First-principles data

According to HSE06, mobile holes (h⁺) in ZnSnP14 (Pnma) has a Seebeck coefficient at room temperature and a carrier concentration of 1e+18 cm⁻³ of 613 μV K⁻¹, a Seebeck coefficient at room temperature and a carrier concentration of 1e+19 cm⁻³ of 416 μV K⁻¹, a Seebeck coefficient at room temperature and a carrier concentration of 1e+20 cm⁻³ of 227 μV K⁻¹ and a Seebeck coefficient at room temperature and a carrier concentration of 1e+21 cm⁻³ of 68 μV K⁻¹.

At the HSE06 + spin-orbit coupling level, mobile holes (h⁺) in BaGa2Te4 (Cccm) shows a Seebeck coefficient at room temperature and a carrier concentration of 1e+18 cm⁻³ of 462 μV K⁻¹, a Seebeck coefficient at room temperature and a carrier concentration of 1e+19 cm⁻³ of 276 μV K⁻¹, a Seebeck coefficient at room temperature and a carrier concentration of 1e+20 cm⁻³ of 132 μV K⁻¹ and a Seebeck coefficient at room temperature and a carrier concentration of 1e+21 cm⁻³ of 42 μV K⁻¹.

According to HSE06 + spin-orbit coupling, electrons in BaAs2P (C2/m) has a Seebeck coefficient at room temperature and a carrier concentration of 1e+18 cm⁻³ of -436 μV K⁻¹, a Seebeck coefficient at room temperature and a carrier concentration of 1e+19 cm⁻³ of -241 μV K⁻¹, a Seebeck coefficient at room temperature and a carrier concentration of 1e+20 cm⁻³ of -76 μV K⁻¹ and a Seebeck coefficient at room temperature and a carrier concentration of 1e+21 cm⁻³ of -34 μV K⁻¹.

At the r2SCAN + spin-orbit coupling level, electrons in Hf2ZrNi4Bi4 (I-42m) (remark: The undoped crystal's own electrons and holes change the coefficient by 10 μV/K or more up to 10¹⁸ per cm³ at 600 K and up to 10¹⁹ at 900 K, and the second set's often at heavier doping and lower temperature too. Those values hang on the gap, and on giving electrons and holes the same relaxation time. HSE06 gives these bands a gap of 0.63 eV) shows a Seebeck coefficient at room temperature and a carrier concentration of 1e+18 cm⁻³ of -536 μV K⁻¹, a Seebeck coefficient at room temperature and a carrier concentration of 1e+19 cm⁻³ of -342 μV K⁻¹, a Seebeck coefficient at room temperature and a carrier concentration of 1e+20 cm⁻³ of -173 μV K⁻¹ and a Seebeck coefficient at room temperature and a carrier concentration of 1e+21 cm⁻³ of -59 μV K⁻¹.

According to HSE06 + spin-orbit coupling, mobile holes (h⁺) in IrP3O9 (P-1) (remark: The holes are so heavy that they may hop rather than move in bands, which the calculation assumes) has a Seebeck coefficient at room temperature and a carrier concentration of 1e+18 cm⁻³ of 727 μV K⁻¹, a Seebeck coefficient at room temperature and a carrier concentration of 1e+19 cm⁻³ of 528 μV K⁻¹, a Seebeck coefficient at room temperature and a carrier concentration of 1e+20 cm⁻³ of 330 μV K⁻¹ and a Seebeck coefficient at room temperature and a carrier concentration of 1e+21 cm⁻³ of 130 μV K⁻¹.

According to r2SCAN + spin-orbit coupling, negative charge carriers (e⁻) in Lu2TiO5 (C2/c) has a Seebeck coefficient at room temperature and a carrier concentration of 1e+18 cm⁻³ of -723 μV K⁻¹, a Seebeck coefficient at room temperature and a carrier concentration of 1e+19 cm⁻³ of -525 μV K⁻¹, a Seebeck coefficient at room temperature and a carrier concentration of 1e+20 cm⁻³ of -327 μV K⁻¹ and a Seebeck coefficient at room temperature and a carrier concentration of 1e+21 cm⁻³ of -136 μV K⁻¹.

At the r2SCAN + spin-orbit coupling level, negative charge carriers (e⁻) in Cu2HgSiTe3S (Cm) (remark: The undoped crystal's own electrons and holes change the coefficient by 10 μV/K or more up to 10¹⁹ per cm³ at 600 K and up to 10¹⁹ at 900 K, and the second set's often at heavier doping and lower temperature too. Those values hang on the gap, and on giving electrons and holes the same relaxation time. r2SCAN usually makes a gap too narrow. HSE06 gives these bands a gap of 0.70 eV) shows a Seebeck coefficient at room temperature and a carrier concentration of 1e+18 cm⁻³ of -271 μV K⁻¹, a Seebeck coefficient at room temperature and a carrier concentration of 1e+19 cm⁻³ of -117 μV K⁻¹ and a Seebeck coefficient at room temperature and a carrier concentration of 1e+20 cm⁻³ of -44 μV K⁻¹.

At the HSE06 + spin-orbit coupling level, negative charge carriers (e⁻) in vysotskite (PdS) (P42/m) shows a Seebeck coefficient at room temperature and a carrier concentration of 1e+18 cm⁻³ of -399 μV K⁻¹, a Seebeck coefficient at room temperature and a carrier concentration of 1e+19 cm⁻³ of -209 μV K⁻¹ and a Seebeck coefficient at room temperature and a carrier concentration of 1e+20 cm⁻³ of -65 μV K⁻¹.